{"compound": "gas-phase dissociative ionization e⁻ + SeCl(OSiMe3) → Se(OSiMe3)⁺ + Cl + 2 e⁻", "method": "PBE0-D3(BJ)//ωB97X-D3(BJ)", "remark": "not checked against measurements", "0 K thermochemical limit for the reaction [eV]": 10.64}
{"compound": "gas-phase HfF4⁺ production via e⁻ + HfF4(PH3) → HfF4⁺ + PH3 + 2e⁻", "method": "CCSD(T)//ωB97X-D3(BJ)", "remark": "not checked against measurements", "0 K thermochemical limit for the reaction [eV]": 14.74}
{"compound": "the gas-phase dissociative ionization e⁻ + Hf(NMe2)3(OMe) → Hf(NMe2)2(OMe) + NMe2⁺ (rearranged) + 2 e⁻", "method": "ωB97M-V//ωB97X-D3(BJ)", "remark": "not checked against measurements", "0 K thermochemical limit for the reaction [eV]": 9.85}
{"compound": "the gas-phase dissociative electron attachment e⁻ + BMe2(CH2tBu) → BMe2⁻ + CH2tBu", "method": "CCSD(T)//ωB97X-D3(BJ)", "remark": "not checked against measurements", "0 K thermochemical limit for the reaction [eV]": 4.09}
{"compound": "O⁻ production by DEA to gas-phase MoO2Cl2(AsH3) with MoOCl2(AsH3) as the neutral fragment", "method": "CCSD(T)//ωB97X-D3(BJ)", "remark": "not checked against measurements; some of this molecule's thresholds have a large triples correction; a ground state's spin is unsure", "0 K thermochemical limit for the reaction [eV]": 4.31}
{"compound": "gas-phase dissociative ionization e⁻ + Zr(NH2)2(NMe2) → Zr(NH2)2 + NMe2⁺ (rearranged) + 2 e⁻", "method": "B2GP-PLYP-D3(BJ)//ωB97X-D3(BJ)", "remark": "not checked against measurements; a ground state's spin is unsure", "0 K thermochemical limit for the reaction [eV]": 9.88}
{"compound": "the gas-phase ion-pair formation e⁻ + In(MeCp)Me → In(MeCp)⁺ + CH3⁻ + e⁻", "method": "CCSD(T)//ωB97X-D3(BJ)", "remark": "not checked against measurements; a structure keeps a stray imaginary mode", "0 K thermochemical limit for the reaction [eV]": 7.73}
{"compound": "gas-phase dissociative electron attachment e⁻ + La(NH2)(NEtMe)2 → La(NEtMe)2 + NH2⁻", "method": "r²SCAN-D4//ωB97X-D3(BJ)", "remark": "not checked against measurements", "0 K thermochemical limit for the reaction [eV]": 3.29}
{"compound": "gas-phase ion-pair formation e⁻ + PdCl2(tmeda) → PdCl(tmeda)⁺ + Cl⁻ + e⁻", "system": "tmeda: tetramethylethylenediamine", "method": "PBE0-D3(BJ)//ωB97X-D3(BJ)", "remark": "not checked against measurements", "0 K thermochemical limit for the reaction [eV]": 6.10}
{"compound": "the gas-phase dissociative ionization e⁻ + TaF5(NH3) → TaF4(NH3)⁺ + F + 2 e⁻", "method": "CCSD(T)//ωB97X-D3(BJ)", "remark": "not checked against measurements", "0 K thermochemical limit for the reaction [eV]": 12.82}
{"compound": "reaction AuCl(PF3)(g) + e⁻ → AuCl(g) + PF3⁻(g)", "method": "CCSD(T)//ωB97X-D3(BJ)", "remark": "not checked against measurements", "0 K thermochemical limit for the reaction [eV]": 2.81}
{"compound": "gas-phase ion-pair formation e⁻ + GaCl2(NMe3) → GaCl2⁻ + NMe3⁺ + e⁻", "method": "CCSD(T)//ωB97X-D3(BJ)", "remark": "not checked against measurements", "0 K thermochemical limit for the reaction [eV]": 6.04}
{"compound": "the gas-phase dissociative electron attachment e⁻ + MgCpCl → MgCp + Cl⁻", "method": "PBE0-D3(BJ)//ωB97X-D3(BJ)", "remark": "not checked against measurements", "0 K thermochemical limit for the reaction [eV]": 1.25}
{"compound": "gas-phase dissociative ionization e⁻ + Ru(allyl)Cl(CO) → RuCl(CO) + allyl⁺ + 2 e⁻", "method": "CCSD(T)//ωB97X-D3(BJ)", "remark": "not checked against measurements; some of this molecule's thresholds have a large triples correction; a ground state's spin is unsure", "0 K thermochemical limit for the reaction [eV]": 11.58}
{"compound": "the gas-phase dissociative ionization e⁻ + Hf(NMe2)3(OEt) → Hf(NMe2)2(OEt) + NMe2⁺ (rearranged) + 2 e⁻", "method": "ωB97M-V//ωB97X-D3(BJ)", "remark": "not checked against measurements", "0 K thermochemical limit for the reaction [eV]": 9.86}
{"compound": "gas-phase dissociative ionization e⁻ + MnCp(CO)2(CNMe) → MnCp(CO)2⁺ + CNMe + 2 e⁻", "system": "CNMe: methyl isocyanide", "method": "PBE0-D3(BJ)//ωB97X-D3(BJ)", "remark": "the double hybrid and the other functionals disagree; a ground state's spin is unsure", "0 K thermochemical limit for the reaction [eV]": 8.72}
{"compound": "gas-phase dissociative ionization e⁻ + RhCp(NCMe) → Rh(NCMe) + Cp⁺ + 2 e⁻", "system": "NCMe: acetonitrile", "method": "B2GP-PLYP-D3(BJ)//ωB97X-D3(BJ)", "remark": "not checked against measurements", "0 K thermochemical limit for the reaction [eV]": 12.09}
{"compound": "gas-phase dissociative electron attachment e⁻ + MoF5(hmds) → MoF4(hmds)⁻ + F", "system": "hmds: bis(trimethylsilyl)amido", "method": "B2GP-PLYP-D3(BJ)//ωB97X-D3(BJ)", "remark": "not checked against measurements", "0 K thermochemical limit for the reaction [eV]": 0.84}
{"compound": "the gas-phase dissociative electron attachment e⁻ + ScCl2(NiPr2) → ScCl2⁻ + NiPr2", "method": "PBE0-D3(BJ)//ωB97X-D3(BJ)", "remark": "not checked against measurements", "0 K thermochemical limit for the reaction [eV]": 2.51}
{"compound": "gas-phase dissociative electron attachment e⁻ + SbH(tBu)2 → Sb(tBu)2 + H⁻", "method": "CCSD(T)//ωB97X-D3(BJ)", "remark": "not checked against measurements", "0 K thermochemical limit for the reaction [eV]": 2.11}
{"compound": "the gas-phase dissociative electron attachment e⁻ + ZnMe(SiCl3) → ZnMe⁻ + SiCl3", "method": "CCSD(T)//ωB97X-D3(BJ)", "remark": "not checked against measurements", "0 K thermochemical limit for the reaction [eV]": 2.34}
{"compound": "gas-phase TiCl4⁺ production via e⁻ + TiCl4(PH3) → TiCl4⁺ + PH3 + 2e⁻", "method": "CCSD(T)//ωB97X-D3(BJ)", "remark": "not checked against measurements; some of this molecule's thresholds have a large triples correction", "0 K thermochemical limit for the reaction [eV]": 11.54}
{"compound": "gas-phase ion-pair formation e⁻ + LaH(OEt)2 → La(OEt)2⁺ + H⁻ + e⁻", "method": "B2GP-PLYP-D3(BJ)//ωB97X-D3(BJ)", "remark": "not checked against measurements", "0 K thermochemical limit for the reaction [eV]": 6.89}
{"compound": "gas-phase dissociative ionization e⁻ + ZnEt(iPr) → ZnEt⁺ + iPr + 2 e⁻", "method": "CCSD(T)//ωB97X-D3(BJ)", "remark": "not checked against measurements", "0 K thermochemical limit for the reaction [eV]": 9.72}